Calculated properties

## ligand-exchange reaction [Cu(C2H7NO)(H2O)2]⁺ + C2H7NO → [Cu(C2H7NO)2]⁺ + 2 H2O in aqueous solution, ligand, in any protonation state: ethanolamine
DLPNO-CCSD(T)/CBS//B3LYP-D4 plus ωB97M-V/SMD solvation with no outer waters results
remark: the same calculation in ωB97M-V/SMD missed its lab check; the method's mean absolute error on like measurements is 9.5 log units
log10 of the binding constant at 25 °C: 9.8